The (100) surface of MgZn2SSe2 (space group I-4m2) (4.0 Å film) was studied in HSE06, where its mean distance to the nearest neighbour equals 2.344 Å, its distance between the film's outermost nuclei equals 3.870 Å and its shortest distance between two atoms equals 2.254 Å.
Within HSE06, a substitutional W impurity at the Ti site (W_Ti) (14-fold site) in Ti₂Ni₂Cu₂InAl (space group P4̄m2, #115) (1 of 8 replaced) is found to have a substitution energy of 2.04 eV.
Within r2SCAN, SnGe₂SiSe₄S₄ (space group P2, #3) is found to have a hole mass (harmonic mean over directions) of 1.427 m_e, a shear modulus (Hill average) of 13.78 GPa, a Young's modulus (Hill average) of 33.89 GPa, an energy of mixing from SnGe2SiSe8 and SnGe2SiS8 in the P2 structure of 5.174 meV/atom, a Poisson's ratio (Hill average) of 0.230 and a longitudinal speed of sound in a polycrystal of 3.222 km/s.
A neutral S antisite on the Se site (S_Se) in Na₂Ga₂O₂SSe (space group Pm, #6) (cell size N_atoms = 32) was studied in HSE06, where its mean outward shift of the defect site's first shell of neighbours equals -0.043 Å and its largest shift of a host atom equals 0.074 Å.